Computed values

formula  system  method  remark  G(TS1) − G(separated reactants) for Si–F formation at 25 °C [kJ/mol]
the aqueous cleavage of the Si-Ge bond of Si(GeH3)(SiH3)(OH)-GeH3 (a cluster model of SiGe) by F⁻  3 further explicit waters, etchant at 1 mol/L, associative path  PBE0-D3(BJ)/SMD//B3LYP-D4  this method missed its lab check; the vibrations don't confirm a saddle  45.3